* Bi3GaS3Te3 (Pm): r2SCAN+rVV10 mean atomic volume 29.8 Å3/atom
* Ge₂Si₃ (0 0 1) (C2/c, No. 15), H-terminated 9.3 Å slab: LDA (remark: doubtful: it includes the strain energy of another functional's geometry) surface formation energy with respect to the bulk and H₂ molecules 0.111 J m⁻²
* Sr₂Ba₂Se₃Te (I4/mmm, No. 139): PBEsol transverse sound velocity v_t of the polycrystalline aggregate 2.191 km s⁻¹, Θ_D (elastic) 222.4 K
* AlHfC₂ (P4/mmm, No. 123), V_Hf×, 32-atom supercell, elemental reference states: HSE06 (remark: doubtful: it includes the strain energy of another functional's geometry) defect formation energy 9.50 eV
* Ba2TaNbO6 (Fm-3m), Fe substituting for Ta, 1 in 4: r²SCAN a 8.196 Å, doped-site bond distance d_avg, averaged over the 6 nearest neighbours 2.124 Å, ΔV_atom/V_atom -0.008 %
* FeCo2Ge2 (Pmma), Zn substituting for Co (11-fold site), 1 in 12: r²SCAN a 5.003 Å, b lattice parameter 3.802 Å, c 6.751 Å, doped-site bond distance d_avg, averaged over the 11 nearest neighbours 2.558 Å, ΔV_atom/V_atom 1.330 %
* Cd₆S₅Se (R3, No. 146), Ga_Cd (site 1 of 4), sublattice concentration 1/12: r²SCAN (remark: doubtful) substitution energy 1.18 eV
* NiHf₄Ge₄ (1 1 0) (C2/m, No. 12), 6.9 Å thick film: HSE06 electronic DOS in a window of about ±0.2 eV centered on the Fermi energy 0.529 states/eV per atom
* EuMg₂, (101̄0)-cut slab, film thickness ~11 Å: BEEF-vdW work function 3.16 eV
* Ta2W2S7Te (P3m1), neutral S vacancy (site 5 of 7), 36-atom cell, from the pure elements: PBEsol (remark: doubtful: it includes the strain energy of another functional's geometry) defect formation energy 2.83 eV
* ZnCsAs (112̄0) (P6̄m2, No. 187), 10.6 Å thick film: HSE06 γ_surf 0.29 J m⁻²
* Co₄HfY (F4̄3m, No. 216), Co_Hf×, 24 atoms per supercell: r²SCAN electronic DOS in a window of about ±0.4 eV centered on the Fermi energy 0.854 states/eV per atom, electron spin polarization in an energy window around E_F -45.62 %, maximum spin magnetic moment on a single atom 1.848 Bohr magnetons
* Sn₂Cd₂Ag₃CuSe₈ (C2, No. 5): PET-OMat-S (machine-learned potential) mean atomic volume 27.9 Å3/atom
* pyrite-type RuS₂ (1 1 0) (Pa3̄, No. 205), 3.9 Å thick film: PBEsol electron affinity 4.70 eV
* Ta (0001) (P6₃/mmc, No. 194), 5.0 Å thick film: PBEsol γ_surf 3.62 J m⁻² [lab value: Ta (bcc, Im-3m): mean surface energy 2.8 J/m²]
* IrVNbTi (1 1 0) (F4̄3m, No. 216), 8.7 Å thick film: PBEsol electronic DOS in a window of about ±0.2 eV centered on the Fermi energy 1.073 states/eV per atom